Simulation summary

With r2SCAN ΔSCF, we obtain for a Ga atom (with a share of the trapped electrons; neighbours O at 1.87, 1.89 and 1.90 Å; nearest metal Zn at 2.63 Å; 1.89 Å from the defect) at an O vacancy holding one H (charge -1; as H on metal; the missing O was bonded to 1 Ga and 3 Zn; nearest metals Zn at 1.6 Å, Zn at 1.8 Å, Ga at 1.9 Å, Zn at 2.0 Å and In at 3.4 Å) in InGaZnO4 (amorphous) (remark: not checked against measurements; a learned potential made the glass; metals trap two of the electrons, and in HSE06 such forms are almost never as stable as charge +1; without the cell's charged background, about 0.2 eV higher per unit of positive charge) a Ga 2p binding energy relative to the average for gallium in the defect-free film of -0.47 eV. Calculations on the reaction Ta(NH3)(Cp)* → Ta(Cp)* + NH3* on N-terminated ε-TaN(10-11) with harmonic transition-state theory on RPBE//rev-vdW-DF2 (remark: the barrier may be far too high, as the path may not begin at the reactant's lowest pose) yield a log10(k_f/s⁻¹) at 200 °C of 11.9, a log10(k_f/s⁻¹) at 300 °C of 12.4, a log10(k_f/s⁻¹) at 400 °C of 12.8 and a base-10 logarithm of the per-site reverse rate constant in s⁻¹ at 300 °C and unit coverages of 0.6. Calculations on Re_2 on clean RuAl(110) (lowest in energy among the flat-lying isomers) with PBEsol yield a smallest Re-Re separation within the cluster of 2.46 Å, a d_min to surface Ru of 2.39 Å, a cluster charge by Bader (QTAIM) partitioning of -0.50 e, a total Hirshfeld spin moment of the cluster of 0.0 μ_B and a binding energy of the cluster to the surface, relative to the free cluster in the same frozen geometry (positive if bound) of 10.76 eV. With r2SCAN, we obtain for Cl at the [1-100](11-23) STGB in hcp Ru (tilt axis [1-100], boundary plane (11-23)) (one solute per 0.83 nm² of boundary area) (remark: this method missed its lab check) a solute segregation energy to the lowest-energy site from a substitutional site in bulk Ru (negative if bound) of -2.21 eV. With DD-PBE0 on HSE06 geometries, we obtain for Ge on Zr's site next to interstitial F in monoclinic ZrO2 [P21/c] (charge 0, spin 1/2, about C1 symmetry, nucleus: O with 3 Zr at 2.06 to 2.14 Å, 2.49 Å from the atom with the most spin) (remark: a lower, rearranged state exists) a ¹⁷O isotropic hyperfine coupling constant of -6.53 MHz, a uniaxial hyperfine constant b of the oxygen-17 nucleus (A∥ = a + 2b) of -6.42 MHz, a ¹⁷O NQCC of -1.04 MHz and an atomic spin population (Voronoi partitioning) of 0.035 electrons. Calculations on boron trapped by the carbon vacancy in tantalum hemicarbide (Ta2C) [P-3m1, trigonal] (B at a site neighboring 6 Ta) with RPBE on rescaled r2SCAN geometries (remark: not checked against measurements) yield a binding energy of interstitial boron to the vacancy excluding ZPE (positive for attraction) of 2.77 eV and a zero-point-corrected vacancy binding energy E_bind of interstitial B (ZPE from r2SCAN, positive when binding is favorable) of 2.77 eV. With rev-vdW-DF2, we obtain for a 2-atom Ta cluster on bare Ge(100), with buckled dimers (p(2×2)) (lowest form found, including any reaction with the surface) (remark: the same calculation in r2SCAN+rVV10 missed its lab check; may include a change of the surface itself; an atom lies within the surface; the lowest form lies wholly beneath the top layer; it reacts with the surface, and a lower structure may well be missing) an E_b = [n E_adatom/slab − E_cluster/slab − (n − 1) E_slab]/n of -0.15 eV. Calculations on the gas-phase formation of Ti(CH3S)Br3 and HBr from TiBr4 and CH3SH by protonolysis with transition-state theory with Eckart tunneling on PBE0-D3(BJ)//ωB97X-D3(BJ) (remark: the same calculation in ωB97M-V missed its lab check on rates) yield a log10 of the high-pressure-limit rate constant (cm³ molecule⁻¹ s⁻¹) at 100 °C of -22.4, a log10 of the high-pressure-limit rate constant (cm³ molecule⁻¹ s⁻¹) at 200 °C of -20.5, a log10 of the high-pressure-limit rate constant (cm³ molecule⁻¹ s⁻¹) at 300 °C of -19.3 and a log10 of the high-pressure-limit rate constant (cm³ molecule⁻¹ s⁻¹) at 400 °C of -18.4.